DFT results

Crystal & System & Theory & Remark & Result \\
\hline
reaction MoCp(NO)* → Mo(NO)* + (Cp)* on Mo(111) & - & harmonic transition-state theory on r2SCAN+rVV10//rev-vdW-DF2 & the same calculation in rev-vdW-DF2 missed its lab check on barriers; a reactant or product has no intact minimum & log10 of the reverse rate constant in s⁻¹ at 300 °C, per site at unit coverages 8.8 \\
reaction RuO(cymene)* → RuO* + cymene* on Ru(10-15) & cymene: p-cymene & harmonic transition-state theory on optB88-vdW//rev-vdW-DF2 & the same calculation in rev-vdW-DF2 missed its lab check on barriers; the path may not begin at the reactant's pose & log10 of the reverse rate constant in s⁻¹ at 300 °C, per site at unit coverages 8.9 \\
the reaction Mo(NH2)I3* → Mo(NH2)I2* + I* on Mo/N-terminated β-Mo2N(001) & - & harmonic transition-state theory on rev-vdW-DF2 & this method missed its lab check on barriers; the program warned about an electronic state; further bonds break past the saddle & log10 of the reverse rate constant in s⁻¹ at 300 °C, per site at unit coverages 6.6 \\
loss of one N atom from adsorbed HCN to the surface, forming CH* and N*, on Si-terminated NbSi$_2$(10-12) & - & harmonic transition-state theory on optB88-vdW//rev-vdW-DF2 & the same calculation in rev-vdW-DF2 missed its lab check on barriers; the surface itself rearranges; the barrier may be far too high, as the path may not begin at the reactant's lowest pose & log10 of the reverse rate constant in s⁻¹ at 300 °C, per site at unit coverages -1.9 \\
the reaction Ir(CH2CHCH2)2* → Ir(CH2CHCH2)* + CH2CHCH2* on Al/Ir-terminated IrAl(110) & - & harmonic transition-state theory on rev-vdW-DF2 & this method missed its lab check on barriers; no saddle, and the path may rise further & log10 of the reverse rate constant in s⁻¹ at 300 °C, per site at unit coverages 6.2 \\
elementary step CH$_3$C(CH$_3$)O* → CH$_3$CCH$_3$* + O* over the silicon-terminated (021) facet of C49-phase TiSi$_2$ (axis convention a < c < b) & - & harmonic transition-state theory on RPBE//rev-vdW-DF2 & - & log10 of the reverse rate constant in s⁻¹ at 300 °C, per site at unit coverages 5.7; log10 of the reaction probability per gas-surface collision at 300 °C -5.5 \\
AlHCl$_2$* → AlHCl* + Cl* on Co(0001) & - & harmonic transition-state theory on rev-vdW-DF2 & this method missed its lab check on barriers; the path may not begin at the reactant's pose & log10 of the reverse rate constant in s⁻¹ at 300 °C, per site at unit coverages 12.0; log10 of the reaction probability per gas-surface collision at 300 °C 0.0 \\
the reaction C2* → 2 C* on Al/Co-terminated CoAl(110) & - & harmonic transition-state theory on optB88-vdW//rev-vdW-DF2 & the same calculation in rev-vdW-DF2 missed its lab check on barriers; the saddle has no imaginary mode on a rigid slab; the surface itself rearranges & log10 of the reverse rate constant in s⁻¹ at 300 °C, per site at unit coverages 1.7 \\